First-principles data

Compound	Symmetry	Method	Electronic DOS at the Fermi energy [per eV per atom]
PuMnBa$_2$Se$_5$	Cmc2$_1$, no. 36	r2SCAN+rVV10	0.19